Simulation summary

r2SCAN+U gives monoclinic Li$_2$FeO$_2$ [C2/m] a density of states effective mass for electrons of 0.74 m0, an effective density of states in the conduction band at 300 K of 1.6e+19 cm^-3, a spacing of the two lowest conduction bands in the spin channel of the CBM of 0.51 eV, a valence-band hole effective mass of 8.8 m0, a hole DOS effective mass of 21 m0 and a N$_V$ (300 K) of 2.5e+21 cm^-3. r²SCAN predicts that Tl2Ag2TeS4 [C2/m] has a density of states effective mass for electrons of 0.31 m0, an effective density of states in the conduction band at 300 K of 4.3e+18 cm^-3, an E$_{CB2}$ − E$_{CB1}$ of 1.25 eV, a valence-band hole effective mass of 1.2 m0, a hole DOS effective mass of 2.8 m0 and a N$_V$ (300 K) of 1.2e+20 cm^-3. r2SCAN+rVV10 predicts that triclinic C$_{13}$H$_{12}$N$_4$O$_2$S$_2$ [P$\bar{1}$] has a density of states effective mass for electrons of 9.5 m0, an effective density of states in the conduction band at 300 K of 7.3e+20 cm^-3, an E$_{CB2}$ − E$_{CB1}$ of 0.04 eV, a valence-band hole effective mass of 14 m0, a hole DOS effective mass of 9.9 m0 and a N$_V$ (300 K) of 7.9e+20 cm^-3. r2SCAN+rVV10 gives monoclinic C$_8$H$_{13}$I$_2$NO [P2$_1$] a density of states effective mass for electrons of 5.6 m0, an effective density of states in the conduction band at 300 K of 3.4e+20 cm^-3, an E$_{CB2}$ − E$_{CB1}$ of 0.13 eV, a valence-band hole effective mass of 17 m0, a hole DOS effective mass of 20 m0 and a N$_V$ (300 K) of 2.2e+21 cm^-3. r2SCAN+rVV10 gives monoclinic Rb$_2$Tl$_2$PbCl$_6$ [C2/m] a density of states effective mass for electrons of 0.81 m0, an effective density of states in the conduction band at 300 K of 1.8e+19 cm^-3, an E$_{CB2}$ − E$_{CB1}$ of 0.57 eV, a valence-band hole effective mass of 1.7 m0, a hole DOS effective mass of 4.5 m0 and a N$_V$ (300 K) of 2.4e+20 cm^-3. r2SCAN+U+rVV10 predicts that TlTi2Cl6 [C2/m] has a density of states effective mass for electrons of 3.7 m0, an effective density of states in the conduction band at 300 K of 1.8e+20 cm^-3, a spacing of the two lowest conduction bands in the spin channel of the CBM of 0.70 eV, an energy separation to the opposite-spin conduction band minimum of 1.39 eV, a valence-band hole effective mass of 5.5 m0 and a hole DOS effective mass of 6.8 m0. r2SCAN+U predicts that hexagonal Rb$_3$CoO$_3$ [P6$_3$/m] has a density of states effective mass for electrons of 0.35 m0, an effective density of states in the conduction band at 300 K of 5.3e+18 cm^-3, a spacing of the two lowest conduction bands in the spin channel of the CBM of 2.14 eV, an energy separation to the opposite-spin conduction band minimum of 0.20 eV, a valence-band hole effective mass of 13 m0 and a hole DOS effective mass of 19 m0. r²SCAN predicts that GdBi2O4At [P4/mmm] has a density of states effective mass for electrons of 0.21 m0, an effective density of states in the conduction band at 300 K of 2.3e+18 cm^-3, a spacing of the two lowest conduction bands in the spin channel of the CBM of 1.66 eV, a valence-band hole effective mass of 0.52 m0, a hole DOS effective mass of 2.7 m0 and a N$_V$ (300 K) of 1.1e+20 cm^-3. r²SCAN predicts that monoclinic Sr$_2$CdPuO$_6$ [P2$_1$/c] has a density of states effective mass for electrons of 8.0 m0, an effective density of states in the conduction band at 300 K of 5.7e+20 cm^-3, a spacing of the two lowest conduction bands in the spin channel of the CBM of 0.00 eV, a valence-band hole effective mass of 11 m0, a hole DOS effective mass of 9.3 m0 and a N$_V$ (300 K) of 7.1e+20 cm^-3. r2SCAN+rVV10 gives Cs3K3CdCl8 [R-3m] a density of states effective mass for electrons of 0.54 m0, an effective density of states in the conduction band at 300 K of 1e+19 cm^-3, an E$_{CB2}$ − E$_{CB1}$ of 1.39 eV, a valence-band hole effective mass of 29 m0, a hole DOS effective mass of 20 m0 and a N$_V$ (300 K) of 2.2e+21 cm^-3. r2SCAN+rVV10 predicts that RbNaSe [P4/nmm] has a density of states effective mass for electrons of 0.26 m0, an effective density of states in the conduction band at 300 K of 3.4e+18 cm^-3, an E$_{CB2}$ − E$_{CB1}$ of 1.23 eV, a valence-band hole effective mass of 2.0 m0, a hole DOS effective mass of 3.7 m0 and a N$_V$ (300 K) of 1.8e+20 cm^-3. r²SCAN gives trigonal SrGaGeH [P3m1] a density of states effective mass for electrons of 1.1 m0, an effective density of states in the conduction band at 300 K of 3.1e+19 cm^-3, an E$_{CB2}$ − E$_{CB1}$ of 0.96 eV, a valence-band hole effective mass of 0.40 m0, a hole DOS effective mass of 0.73 m0 and a N$_V$ (300 K) of 1.6e+19 cm^-3. r2SCAN+U gives trigonal NaInWF$_6$ [P$\bar{3}$1c] a density of states effective mass for electrons of 15 m0, an effective density of states in the conduction band at 300 K of 1.4e+21 cm^-3, a spacing of the two lowest conduction bands in the spin channel of the CBM of 0.00 eV, an energy separation to the opposite-spin conduction band minimum of 0.92 eV, a valence-band hole effective mass of 2.0 m0 and a hole DOS effective mass of 1.9 m0. r²SCAN gives Cu4CoGe2S7 [C2] a density of states effective mass for electrons of 3.4 m0, an effective density of states in the conduction band at 300 K of 1.5e+20 cm^-3, a spacing of the two lowest conduction bands in the spin channel of the CBM of 0.03 eV, a valence-band hole effective mass of 0.89 m0, a hole DOS effective mass of 1.2 m0 and a N$_V$ (300 K) of 3.1e+19 cm^-3. r2SCAN+rVV10 predicts that triclinic C$_4$H$_7$Al$_3$FN$_2$O$_{12}$P$_3$ [P$\bar{1}$] has a density of states effective mass for electrons of 14 m0, an effective density of states in the conduction band at 300 K of 1.3e+21 cm^-3, an E$_{CB2}$ − E$_{CB1}$ of 0.13 eV, a hole DOS effective mass of 19 m0, a N$_V$ (300 K) of 2.1e+21 cm^-3 and an energy separation ΔE to the next valence band of 0.23 eV. r2SCAN+rVV10 predicts that monoclinic SrLaBi$_2$S$_6$ [P2$_1$/c] has a density of states effective mass for electrons of 1.7 m0, an effective density of states in the conduction band at 300 K of 5.6e+19 cm^-3, an E$_{CB2}$ − E$_{CB1}$ of 0.00 eV, a valence-band hole effective mass of 1.2 m0, a hole DOS effective mass of 2.2 m0 and a N$_V$ (300 K) of 8e+19 cm^-3. r2SCAN+rVV10 predicts that triclinic C$_{12}$H$_{11}$NO$_3$ [P$\bar{1}$] has a density of states effective mass for electrons of 6.8 m0, an effective density of states in the conduction band at 300 K of 4.5e+20 cm^-3, an E$_{CB2}$ − E$_{CB1}$ of 0.01 eV, a valence-band hole effective mass of 9.3 m0, a hole DOS effective mass of 9.9 m0 and a N$_V$ (300 K) of 7.8e+20 cm^-3. r²SCAN gives CaMnSi [P4/nmm] a density of states effective mass for electrons of 0.78 m0, an effective density of states in the conduction band at 300 K of 1.7e+19 cm^-3, a spacing of the two lowest conduction bands in the spin channel of the CBM of 0.00 eV, a valence-band hole effective mass of 0.37 m0, a hole DOS effective mass of 1.3 m0 and a N$_V$ (300 K) of 3.7e+19 cm^-3. r2SCAN+rVV10 predicts that orthorhombic K$_2$SnP$_2$ [Ibam] has a density of states effective mass for electrons of 1.8 m0, an effective density of states in the conduction band at 300 K of 6e+19 cm^-3, an E$_{CB2}$ − E$_{CB1}$ of 0.31 eV, a valence-band hole effective mass of 1.8 m0, a hole DOS effective mass of 2.9 m0 and a N$_V$ (300 K) of 1.2e+20 cm^-3. r2SCAN+rVV10 gives monoclinic Y4RuCl4 [#15] a density of states effective mass for electrons of 5.9 m0, an effective density of states in the conduction band at 300 K of 3.6e+20 cm^-3, an E$_{CB2}$ − E$_{CB1}$ of 0.00 eV, a valence-band hole effective mass of 1.8 m0, a hole DOS effective mass of 4.5 m0 and a N$_V$ (300 K) of 2.4e+20 cm^-3. r2SCAN+rVV10 predicts that C5H6N2O5 [P-1] has a density of states effective mass for electrons of 6.0 m0, an effective density of states in the conduction band at 300 K of 3.7e+20 cm^-3, an E$_{CB2}$ − E$_{CB1}$ of 0.34 eV, a valence-band hole effective mass of 2.5 m0, a hole DOS effective mass of 2.5 m0 and a N$_V$ (300 K) of 9.8e+19 cm^-3. r2SCAN+rVV10 gives monoclinic C$_{11}$H$_{13}$BrN$_2$O [P2$_1$] a density of states effective mass for electrons of 12 m0, an effective density of states in the conduction band at 300 K of 9.9e+20 cm^-3, an E$_{CB2}$ − E$_{CB1}$ of 0.00 eV, a valence-band hole effective mass of 24 m0, a hole DOS effective mass of 18 m0 and a N$_V$ (300 K) of 1.9e+21 cm^-3. r²SCAN predicts that NaGdPd2F8 [I422] has a density of states effective mass for electrons of 2.3 m0, an effective density of states in the conduction band at 300 K of 9e+19 cm^-3, a spacing of the two lowest conduction bands in the spin channel of the CBM of 0.37 eV, an energy separation to the opposite-spin conduction band minimum of 0.05 eV, a valence-band hole effective mass of 16 m0 and a hole DOS effective mass of 16 m0. r2SCAN+rVV10 predicts that trigonal RbScPuBr$_6$ [P$\bar{3}$1c] has a density of states effective mass for electrons of 7.3 m0, an effective density of states in the conduction band at 300 K of 5e+20 cm^-3, a spacing of the two lowest conduction bands in the spin channel of the CBM of 0.00 eV, an energy separation to the opposite-spin conduction band minimum of 0.46 eV, a valence-band hole effective mass of 29 m0 and a hole DOS effective mass of 7.5 m0. r²SCAN gives rhombohedral NaLi$_2$YCl$_6$ [R3] a density of states effective mass for electrons of 14 m0, an effective density of states in the conduction band at 300 K of 1.3e+21 cm^-3, an E$_{CB2}$ − E$_{CB1}$ of 0.01 eV, a valence-band hole effective mass of 6.8 m0, a hole DOS effective mass of 9.6 m0 and a N$_V$ (300 K) of 7.4e+20 cm^-3. r²SCAN predicts that sulvanite copper niobium sulfide [P$\bar{4}$3m] has a density of states effective mass for electrons of 2.7 m0, an effective density of states in the conduction band at 300 K of 1.1e+20 cm^-3, an E$_{CB2}$ − E$_{CB1}$ of 0.54 eV, a valence-band hole effective mass of 0.98 m0, a hole DOS effective mass of 2.3 m0 and a N$_V$ (300 K) of 8.5e+19 cm^-3. r2SCAN+U predicts that orthorhombic MnInCrO$_4$ [Imma] has a density of states effective mass for electrons of 0.36 m0, an effective density of states in the conduction band at 300 K of 5.4e+18 cm^-3, a spacing of the two lowest conduction bands in the spin channel of the CBM of 0.96 eV, a valence-band hole effective mass of 8.1 m0, a hole DOS effective mass of 6.3 m0 and a N$_V$ (300 K) of 3.9e+20 cm^-3. r²SCAN predicts that tetragonal Li$_2$CuScO$_4$ [I$\bar{4}$m2] has a density of states effective mass for electrons of 2.3 m0, an effective density of states in the conduction band at 300 K of 8.6e+19 cm^-3, a spacing of the two lowest conduction bands in the spin channel of the CBM of 0.50 eV, a valence-band hole effective mass of 0.78 m0, a hole DOS effective mass of 1.4 m0 and a N$_V$ (300 K) of 4.1e+19 cm^-3. r2SCAN+U+rVV10 predicts that monoclinic K$_3$MnCl$_6$ [P2$_1$/c] has a density of states effective mass for electrons of 5.7 m0, an effective density of states in the conduction band at 300 K of 3.4e+20 cm^-3, a spacing of the two lowest conduction bands in the spin channel of the CBM of 0.00 eV, an energy separation to the opposite-spin conduction band minimum of 2.67 eV, a valence-band hole effective mass of 8.2 m0 and a hole DOS effective mass of 10 m0. r2SCAN+rVV10 gives C2H10ClN2O2P [P21] a density of states effective mass for electrons of 2.5 m0, an effective density of states in the conduction band at 300 K of 1e+20 cm^-3, an E$_{CB2}$ − E$_{CB1}$ of 0.39 eV, a valence-band hole effective mass of 4.2 m0, a hole DOS effective mass of 9.6 m0 and a N$_V$ (300 K) of 7.5e+20 cm^-3. r2SCAN+rVV10 gives C14H9BrN2O2 [P21] a density of states effective mass for electrons of 11 m0, an effective density of states in the conduction band at 300 K of 8.9e+20 cm^-3, an E$_{CB2}$ − E$_{CB1}$ of 0.00 eV, a valence-band hole effective mass of 6.2 m0, a hole DOS effective mass of 12 m0 and a N$_V$ (300 K) of 1e+21 cm^-3. r2SCAN+rVV10 predicts that tetragonal La$_5$AgSe$_8$ [I$\bar{4}$] has a density of states effective mass for electrons of 0.81 m0, an effective density of states in the conduction band at 300 K of 1.8e+19 cm^-3, an E$_{CB2}$ − E$_{CB1}$ of 0.21 eV, a valence-band hole effective mass of 1.4 m0, a hole DOS effective mass of 3.1 m0 and a N$_V$ (300 K) of 1.4e+20 cm^-3.